Task: estimate the PBEsol result for the band of the O-H stretch of OH bonded to Si (2 modes per cell) at the reacting site before the step O-SiMe3* + AlCl3 → O-AlCl2* + SiMe3Cl (earlier: SiMe3(NMe2) binds at O-H and loses NMe2 as HNMe2) on (101) surface of α-cristobalite SiO$_2$ with 4.9 Q³ silanols/nm² (1.6 nm² cell).
Answer: d$_{avg}$ of the bonds involved in the stretching mode 0.977 Å